Simulation summary

| Formula | Symmetry | Case | Theory | Surface energy [J/m²] |
|---|---|---|---|---|
| Ac3P2S | Immm | (001) surface | r²SCAN+rVV10 | 1.06 |
| Ti3Ta18Nb3Hg5Cd | Cm | (001) surface | r2SCAN | 0.75 |